DFT results

Ni3Co3S8 (nickel cobalt sulfide) in R-3m | r2SCAN | E_form -0.49 eV/atom
Li3FeO4 in P2/c | r2SCAN+U | max. atomic moment 2.56 μB | magnetisation μ0M 0.00 T | energy gain of the FM state over the most stable alternative spin configuration -21.8 meV per magnetic atom
Sc3CoNi2Sb3 (scandium cobalt nickel antimonide) in I-4m2 | r2SCAN | max. atomic moment 1.13 μB | magnetisation μ0M 0.04 T | magnitude of the spin polarization at the Fermi level 28 %
BaHfS3 in Pnma | G0W0 with the Wannier-Mott model (from r2SCAN) | lowest direct exciton energy (G0W0+BSE) 2.39 eV
TiPN3 in Pm | r2SCAN+rVV10 | volume 12.6 Å³/atom
Mn-Co-Al compound Mn5Co8Al3 in Pm-3m | r2SCAN | E_form -0.29 eV/atom
KMnFeAs2 in I-4m2 | r2SCAN | total magnetic moment per atom 0.00 μB per atom
cesium tetrabromocadmate (Cs2CdBr4) in Pnma | r2SCAN+rVV10 | E_form -1.64 eV/atom
NbSiBr8 in P-1, non-spin-polarized | r2SCAN+rVV10 | E_form -0.94 eV/atom
lead bromide (PbBr2) in P-3m1 | r2SCAN+rVV10 | valence-band-edge weight projected onto lead s orbitals 17 %
CeZn5 in P6/mmm | r2SCAN | calculated energy band gap 0.00 eV
Ba2ThP2 (barium thorium phosphide) in R-3m | r2SCAN+rVV10 | volumetric mass density 5.14 g/cc | decomposition energy (negative if stable) 32 meV per atom | cohesive energy per atom 4.88 eV/atom | D(EF) 0.54 per eV per atom
Rb2CN2 in C2/m | r2SCAN, quasi-harmonic to first order | r2SCAN-calculated average linear thermal expansivity at room temperature 26.9 10⁻⁶/K | r2SCAN Grüneisen parameter γ at room temperature 1.47
CsLuSiS4 in P21/c | HSEsol | total magnetic moment per atom 0.00 μB per atom
LaYO2(C2O4) in Fmm2 | HSE06 | calculated energy band gap 4.89 eV
Sb2Te3 in C2/m | r2SCAN+D4 | volumetric mass density 6.16 g/cc | decomposition energy (negative if stable) 40 meV per atom; vs experiment: Sb2Te3 (R-3m): density = 6.44 g/cm³ (298 K)
NiTa3S6 (nickel tantalum sulfide) in P6322 | r2SCAN+rVV10 | volume 17.0 Å³/atom
W3IrB3 in Cmcm | r2SCAN | volumetric mass density 16.66 g/cc | decomposition energy (negative if stable) 55 meV per atom | cohesive energy per atom 7.41 eV/atom | D(EF) 0.47 per eV per atom
ThMnNiGe2 (thorium manganese nickel germanide) in P42/mmc | r2SCAN | E_form -0.62 eV/atom
YSc3S6 (yttrium scandium sulfide) in C2/m | r2SCAN | volumetric mass density 3.04 g/cc | decomposition energy (negative if stable) -10 meV per atom | cohesive energy per atom 5.65 eV/atom
La2Fe2Co12Cu3 in R3m | r2SCAN | E_form -0.01 eV/atom
NaTl2LuF6 (sodium thallium lutetium fluoride) in Fm-3m | r2SCAN | volumetric mass density 7.16 g/cc | decomposition energy (negative if stable) 19 meV per atom | cohesive energy per atom 4.57 eV/atom
CaBe3O4 (calcium beryllium oxide) in C2221 | r2SCAN | volume 9.2 Å³/atom
Rb3SbS4 in Cmc21 | PBE | volumetric mass density 3.04 g/cc | decomposition energy (negative if stable) 10 meV per atom | cohesive energy per atom 3.05 eV/atom